Computed values

formula, space group, case, functional, remark, result
monoclinic hafnium oxide, P21/c, "defect pair of a W-for-Hf substitution and a La-for-Hf substitution, charge 0, spin 1/2, about C1 symmetry, nucleus: La with 7 O at 2.25 to 2.44 Å, part of the defect, 3.36 Å from the atom with the most spin", DD-PBE0 on HSE06 geometries, -, spin-up minus spin-down electron count in the atom's Voronoi cell 0.001 electrons
monoclinic ZrO2, P21/c, "Hf on Zr's site next to Mg on Zr's site, charge -1, spin 1/2, about C1 symmetry, nucleus: Hf with 7 O at 2.05 to 2.23 Å, part of the defect, 2.23 Å from the atom with the most spin", PBEsol on HSE06 geometries, this charge is never the stable one, spin-up minus spin-down electron count in the atom's Voronoi cell -0.011 electrons
HfZrO4, Pc, "La on Zr's site next to Ta on Hf's site, polar orthorhombic phase, Hf and Zr in alternate (001) planes, charge +1, spin 1/2, about C1 symmetry, nucleus: La with 8 O at 2.29 to 2.88 Å, part of the defect, 2.32 Å from the atom with the most spin", HSE06, "a lower, rearranged state exists", spin-up minus spin-down electron count in the atom's Voronoi cell 0.031 electrons; integrated s spin density inside the atomic PAW sphere 0.004 electrons; l = 1 component of the spin population in the atom's PAW sphere 0.018 electrons; atomic d spin population ρd (PAW sphere) 0.008 electrons; f-orbital spin population in the atom's PAW sphere 0.004 electrons
diamond cubic silicon, -, "defect pair of substitutional Te and substitutional Ge, charge +1, spin 1/2, about C3v symmetry, nucleus: Te with 3 Si at 2.63 to 2.64 Å and 1 Ge at 2.73 Å, part of the defect, 2.73 Å from the atom with the most spin", r²SCAN on HSE06 geometries, probably depends on the cell's size; sensitive to the k-mesh, spin-up minus spin-down electron count in the atom's Voronoi cell 0.009 electrons